Computed values

With PET-OMat-S (machine-learned potential), we obtain for IrAgSn4 (P4/mmm) a mean atomic volume of 24.1 A^3/atom. With r2SCAN-L, we obtain for Ti4InC2As (P-6m2) a mean atomic volume of 14.2 A^3/atom. Calculations on Ga5P2As2Sb (R3m) with DFT (PBEsol) yield a mean atomic volume of 22.7 A^3/atom. Calculations on Ta3In (P4/mmm) with rev-vdW-DF2 yield a mean atomic volume of 18.8 A^3/atom.